Compound, Case, Method, Average distance from the lead atom in the uppermost atomic layer to the host atoms bonded to it [Å], Average lead–host bond length (lead in the second atomic layer) [Å], "Average Pb–host bond length, third atomic layer, between dimer rows [Å]", "Mean bond length of Pb to its host neighbors in the fourth layer, inter-row site [Å]", "Average Pb bond length to host neighbours, layer 4 (under a dimer row) [Å]", Mean Pb-host bond distance (Pb in the 6th atomic layer) [Å]
clean Si(001)-(2×1) under +1.5% biaxial strain, "neutral Pb atom on Si's site, in-plane supercell area 2.44 nm²", r²SCAN+rVV10, 2.79, 2.68, 2.63, 2.62, 2.60, 2.59